* pristine NiSi(010) in the Pnma setting with b as the smallest lattice parameter, Ni atom (bonded to 8 C) of intact adsorbed NiCp2, coverage 0.89 per nm²: r2SCAN on r2SCAN+rVV10 geometries (remark: the thin slab distorts; the surface is metastable, as it has a lower form; partly dissociated, with a bond stretched by over 18%) initial-state Bader charge of Ni (no core hole) 0.60 e